First-principles data

| Crystal | Space group | Functional | ab-plane electron-phonon resistivity at 300 K [μΩ·cm] | c-axis resistivity due to electron-phonon scattering at 300 K [μΩ·cm] | λ | Electron mean free path at 300 K [nm] | experiment |
|---|---|---|---|---|---|---|---|
| α-Zr | P63/mmc | DFT-r2SCAN | 44.53 | 37.79 | 0.533 | 3.893 | resistivity 42.1 μΩ cm (α, hcp, 293 K), electron–phonon coupling constant 0.41 (empirical value) |